Simulation summary

r2SCAN predicts that a substitutional phosphorus impurity at the nitrogen site in Ti2CN (R-3m) (1 in 7) has a density of states within about 0.4 eV of the Fermi energy of 0.318 states/eV per atom.
r2SCAN+rVV10 predicts that neutral antisite sulfur on the tungsten sublattice in TaWS4 (P-3m1) (36-atom cell) has a density of states within about 0.4 eV of the Fermi energy of 0.403 states/eV per atom.
r2SCAN predicts that cubic SiAs2 has a density of states within about 0.4 eV of the Fermi energy of 0.173 states/eV per atom.
vdW-DF-C09 gives a neutral fluorine interstitial defect in In2SbBi (P4mm) (32-atom cell) a density of states within about 0.4 eV of the Fermi energy of 0.304 states/eV per atom.
WC gives a substitutional platinum impurity at the nickel site in NiMg (Pm-3m) (1 in 16) a density of states within about 0.4 eV of the Fermi energy of 0.473 states/eV per atom.
PBE gives CuCdHf2O6 (R3) (remark: doubtful: a missing or small moment may come from starting with too little spin, or none) a density of states within about 0.4 eV of the Fermi energy of 0.410 states/eV per atom and a largest local spin magnetic moment μ_spin of 0.000 Bohr magnetons.
WC predicts that a neutral Ge vacancy in Ni2ZnGe (Fm-3m) (32-atom cell) has a density of states within about 0.4 eV of the Fermi energy of 0.553 states/eV per atom.
PW91 predicts that a substitutional gallium impurity at the silicon site (next to 3 Si and 1 Sn) in SiSn (R3m) (6.25% Ga) has a density of states within about 0.4 eV of the Fermi energy of 0.092 states/eV per atom.